DFT results

1. CrNb2Si6 (C222): GGA-PBEsol ΔHf -0.54 eV per atom
2. Cs2Zn3Cd5P2As4 (Fmm2): r²SCAN ΔHf -0.33 eV per atom
3. Au5Cu3 (P4/mmm): GGA-PBEsol ΔHf -0.05 eV per atom
4. SeOF2 (Pca2_1): r²SCAN+D3(BJ) ΔHf -1.46 eV per atom
5. La2GeBr2 (P-3m1): LDA ΔHf -1.68 eV per atom
6. Ti2LuMg3N3O3 (C2/m): HSE ΔHf -2.08 eV per atom
7. MnBeTe2 (I-42d): r²SCAN (remark: not the ground state) ΔHf -0.49 eV per atom
8. Ga7Pd2Y3 (R-3m): GGA-PBEsol ΔHf -0.71 eV per atom
9. GeP2O6F2 (P-3): rev-vdW-DF2 ΔHf -2.26 eV per atom
10. ZrPbSe3 (Pm-3m): SCAN+rVV10 ΔHf -0.78 eV per atom
11. Cu4YLi (F-43m): r²SCAN ΔHf -0.19 eV per atom
12. Ag3Mo4O12 (Im-3): r²SCAN ΔHf -1.68 eV per atom